{"formula": "Ba₃In₄Ge₂ (barium indium germanide)", "sg": "C2/m", "xc": "r²SCAN", "interband ε2 (0.5 eV)": 19, "interband ε2 (0.75 eV)": 14, "interband ε2 (1 eV)": 14, "interband ε2 (1.25 eV)": 15, "interband ε2 (1.5 eV)": 16, "interband ε2 (2 eV)": 17}